Calculated properties

Formula & System & Theory & Remark & Shift in the silicon 2p core-electron binding energy from its mean inside the pristine 4H-SiC [eV] \\
\hline
SiO$_{2}$/4H-SiC (polar faces) & Si atom (bonded to 3 C at 1.87 to 1.90 Å and 1 S at 2.27 Å; bonded to the added S; 0.8 Å into the 4H-SiC from the interface at the Si face (0001) of 4H-SiC) at a Si dangling bond (backed by three C) with added SH (charge 0; 0.8 Å into the amorphous SiO2 from the interface at the Si face (0001) of 4H-SiC) in a stack & HSE06 ΔSCF & atoms' shifts narrowly missed their lab check; one small model of the interface; the frozen core made Si's shifts 12% too large in test molecules & 0.72 \\